DFT results

Calculations on tetragonal (P42/nmc) HfO2 with Ni on 6.25% of the cation sites and compensating vacancies on 3.12% of the O sites (stress-free, one quasi-random Hf30Ni2O62 cell) with r²SCAN+rVV10 (remark: the tetragonal cell is distorted, and is tetragonal only on average) yield a mean Bader charge of Ni of 1.31 e, a mean Bader charge of Hf of 2.73 e and a mean Bader charge of O of -1.36 e.